crystal, space group, case, method, remark, result
θ-Al2O3, C2/m, "F on O's site next to N on O's site, charge -1, spin 1/2, on the O site with 3 Al at a mean 1.83 Å and the O site with 4 Al at a mean 1.93 Å, about C1 symmetry", r²SCAN on HSE06 geometries, this charge is never the stable one, spin population summed over all Al atoms 0.56 electrons; spin population summed over all F atoms 0.08 electrons; spin population summed over all N atoms 0.00 electrons; spin population summed over all O atoms 0.37 electrons
aluminum nitride (AlN), -, "Hf on the Al site adjacent to a H interstitial defect, -1 charge state, S = 1/2, symmetry close to C1", HSE06, -, spin population summed over all Al atoms 0.37 electrons; spin population summed over all H atoms 0.00 electrons; spin population summed over all Hf atoms 0.31 electrons; spin population summed over all N atoms 0.32 electrons